Q: What does DFT (r2SCAN) give for SrIn3Ge (space group I4mm)?
A: The magnetic moment is 0.00 μB per atom.

Q: What does DFT (r2SCAN) give for tetragonal MoPd3Cu2H (space group P4/mmm)?
A: The energy above competing phases is 41 meV/atom and the states at Fermi level is 0.45 per eV per atom.